DFT results

Task: estimate the r²SCAN result for potassium diffusing by the vacancy mechanism in HfN [#225] (occupying the Hf lattice site, associated with a missing Hf atom).
Answer: Bader charge of K (in the lowest state) 0.60 e, magnetic moment of K (in the lowest state) 0 μB, relaxation volume (in the lowest state) 3.9 Å³ and shortest K-N distance (in the lowest state) 2.42 Å

Q: What does r²SCAN give for K on Al's site in ScAl [Pm-3m]?
A: The Bader charge of K is 0.44 e, the magnetic moment of K is 0 μB, the relaxation volume is 22.8 Å³, the shortest K-Sc distance is 3.00 Å and the shortest K-Al distance is 3.35 Å.

Q: What does r²SCAN give for a single interstitial K atom in a-Ta<sub>50</sub>Si<sub>20</sub>N<sub>30</sub> (starting positions at the largest voids, after relaxation, mean over sites) (remark: a learned potential made the glass)?
A: The Bader charge of K (at rest) is 0.61 e, the Bader volume of K (at rest) is 14.2 Å³, the magnetic moment of K (at rest) is 0 μB and the distance from K to its nearest atom (at rest) is 2.52 Å.

Q: What does r²SCAN give for the aluminum-potassium pair (Al<sub>Si</sub>–K<sub>i</sub>) in α-quartz SiO<sub>2</sub> [#154] (charge 0, atom: K with 8 O at 2.38 to 3.01 Å, 1 Al at 2.94 Å and 1 Si at 2.97 Å, part of the defect)?
A: The Bader charge of K (ground state) is 0.83 e.

Task: estimate the r²SCAN result for substitutional potassium on the ruthenium site (K<sub>Ru</sub>) in RuSi [#221].
Answer: Bader charge of K 0.43 e, magnetic moment of K 0 μB, relaxation volume 14.3 Å³, shortest K-Si distance 2.68 Å and shortest K-Ru distance 2.97 Å

Q: What does r2SCAN+rVV10 give for single K atom on unsupported 1H-phase MoTe<sub>2</sub> monolayer with one Mo atom removed (at its landing site)?
A: The Bader charge of K is 0.87 e, the Hirshfeld moment of K is 0.02 μB, the net spin moment is 5 μB and the shortest K-Te distance is 3.41 Å.

Task: estimate the r²SCAN result for a single interstitial K atom in a-Ru<sub>80</sub>P<sub>20</sub> (starting positions at the largest voids, after relaxation, mean over sites) (remark: a learned potential made the glass).
Answer: Bader charge of K (at the easiest hop's saddle) 0.60 e, Bader volume of K (at the easiest hop's saddle) 13.6 Å³, magnetic moment of K (at the easiest hop's saddle) 0 μB and distance from K to its nearest atom (at the easiest hop's saddle) 2.66 Å

Q: What does r²SCAN give for a single interstitial K atom in a-Ta<sub>39</sub>Al<sub>14</sub>N<sub>47</sub> (starting positions at the largest voids, after relaxation, mean over sites) (remark: a learned potential made the glass)?
A: The Bader charge of K (at the easiest hop's saddle) is 0.66 e, the Bader volume of K (at the easiest hop's saddle) is 14.7 Å³, the magnetic moment of K (at the easiest hop's saddle) is 0 μB and the distance from K to its nearest atom (at the easiest hop's saddle) is 2.47 Å.

Q: What does r²SCAN give for an extra K atom in amorphous HfAl2O5 (charge +1, mean over cells' lowest sites) (remark: a learned potential made the glass)?
A: The Bader charge of K is 0.81 e and the net spin moment is 0.0 μB.

Task: estimate the r²SCAN result for substitutional potassium on the aluminum site (K<sub>Al</sub>) in NiAl [#221].
Answer: Bader charge of K 0.48 e, magnetic moment of K 0 μB, relaxation volume 14.5 Å³, shortest K-Ni distance 2.66 Å and shortest K-Al distance 2.93 Å